rev-vdW-DF2 predicts that AlH(hfac) on Rh(111) (hfac: hexafluoroacetylacetonate) has a shortest bond from adsorbate Al to surface Rh of 2.47 Å, a shortest bond from adsorbate H to surface Rh of 1.68 Å, a shortest bond from adsorbate O to surface Rh of 2.18 Å, a shortest bond from adsorbate C to surface Rh of 2.14 Å, a Al-H bond length within the adsorbate of 1.86 Å and a longest Al-O bond length within the adsorbate of 1.85 Å. harmonic transition-state theory on RPBE//rev-vdW-DF2 gives the loss of one H atom from adsorbed CH2CC to the Ir(211) surface, leaving CHCC* and H* a log10 of the forward rate constant in s⁻¹ (200 °C) of 1.9, a log10 of the forward rate constant in s⁻¹ (300 °C) of 4.0, a log10 of the forward rate constant in s⁻¹ (400 °C) of 5.4 and a log10 of the backward rate constant in s⁻¹ (300 °C, per site at unit coverages) of 5.6.